Calculated properties

crystal, space group, case, theory, remark, result
CoLaSi, No. 129, -, SOGGA, -, net magnetic moment 0.10 μB/atom
L12 CrNi₃, -, -1% uniaxial strain along [001], DFT (PBEsol), without LO-TO splitting, highest zone-center phonon frequency 292 cm-1
Ca₂Co₃Zn, No. 166, -, MACE-MPA-0 (machine-learned potential), without LO-TO splitting, highest zone-center phonon frequency 201 cm-1
Cu3UO4, I4/mmm, -, DFT (PBEsol), without LO-TO splitting, highest zone-center phonon frequency 494 cm-1
IrLa, No. 166, -, MS-PBEl, "doubtful: the average over energy may be far from the value at the Fermi level itself, and can even change the other way", density of states within about 0.2 eV of the Fermi level 0.826 states/eV per atom
GeHgMgP₄Si, No. 82, -, PET-MAD-S 1.6+D3(BJ) (machine-learned potential), -, formation energy -0.27 eV/atom
HfInS, No. 129, -, WC, -, density of states within about 0.2 eV of the Fermi level 0.385 states/eV per atom
BeHg₃S₂Te₂, No. 35, -, SOGGA, -, volume 26.0 Å³/atom
AlGa₆Sb₇, No. 160, -, DFT-LDA, -, formation energy -0.16 eV/atom
GeSiTa₂Zr₂, No. 74, -1% biaxial strain in the (001) plane, r2SCAN meta-GGA, -, lattice constant a 5.377 Å; lattice constant b 5.378 Å; lattice constant c 15.03 Å; density 9.862 g/cm³; mean distance to the nearest neighbour 2.732 Å; shortest distance from Zr to its first shell of neighbours 2.787 Å
Ag₂Ga₂S₃Te, No. 5, +1.5% biaxial strain in the (001) plane, PBEsol+D3(BJ), -, theoretical band gap 0.67 eV
Al₃Ga, No. 221, -, WC, -, density of states within about 0.2 eV of the Fermi level 0.387 states/eV per atom; mean Fermi velocity 12.41 10⁵ m/s
FeAl, Imma, +3% biaxial strain in the (001) plane, PET-OMat-S (machine-learned potential), -, lowest optical phonon at the zone centre (negative if imaginary) 147.9 cm⁻¹
GaRhRuZr, No. 216, +1.12% shear strain between [110] and [001], DFT (PBEsol), -, lowest optical phonon at the zone centre (negative if imaginary) 177.8 cm⁻¹
Ge₆ScZr₂, No. 191, -, optB88-vdW, -, density of states within about 0.2 eV of the Fermi level 0.563 states/eV per atom
AsBiCaO₆, No. 149, -, DFT-LDA, -, elastic Debye temperature 424.4 K